Computed values

Task: estimate the r2SCAN result for a Zn atom (bonded to 4 O; 3.03 Å from the defect) at interstitial H (charge +1; as a hydroxyl; nearest metals Zn at 2.5 Å, Ga at 2.5 Å, Zn at 2.5 Å, Ga at 2.7 Å and Zn at 3.0 Å) in amorphous InGaZnO₄ with a low mass density of 5.53 g cm⁻³ (remark: such values missed their lab check; a learned potential made the glass).
Answer: electric quadrupole interaction constant C_Q(⁶⁷Zn) 19.9 MHz and asymmetry parameter η of the electric field gradient tensor 0.27

Q: What does r2SCAN give for a Zn atom (bonded to 3 O; to 4 O without the defect; 2.19 Å from the defect) at an O vacancy (charge 0; the missing O was bonded to 4 Zn; nearest metals Zn at 1.5 Å, Zn at 1.9 Å, Zn at 2.2 Å, Zn at 2.3 Å and Zn at 3.3 Å) in amorphous In-Zn mixed oxide with a molar In-to-Zn ratio of 1:3 (remark: such values missed their lab check; a learned potential made the glass; includes a lasting rearrangement of the glass)?
A: The electric quadrupole interaction constant C_Q(⁶⁷Zn) is -15.0 MHz and the asymmetry parameter η of the electric field gradient tensor is 0.81.